First-principles data

We ran PBEsol on the (010) surface of Ru2AgCu3 in Amm2 (7.5 Å film) and found that its electronic density of states near the Fermi level (within about 0.2 eV) is 0.912 states/eV per atom.
When AlPt4Sc2Si in Amm2 is calculated with PBEsol, the electronic density of states near the Fermi level (within about 0.2 eV) is 0.311 states/eV per atom, the G_VRH is 69.22 GPa, the modulus of elasticity (Hill average) is 183.9 GPa, the VRH Poisson's ratio is 0.329, the polycrystalline longitudinal sound velocity is 4.732 km/s and the shear sound speed (polycrystalline) is 2.391 km/s.
When a (110) film of MgSc3Ir2 (about 9 Å thick (on the ordered crystal's own axes)) is calculated with LDA (remark: doubtful), the electronic density of states near the Fermi level (within about 0.2 eV) is 0.821 states/eV per atom.
We ran HSE06 on the (110) surface of ZrNi2Sn in Fm-3m (8.8 Å film) and found that its electronic density of states near the Fermi level (within about 0.2 eV) is 0.430 states/eV per atom.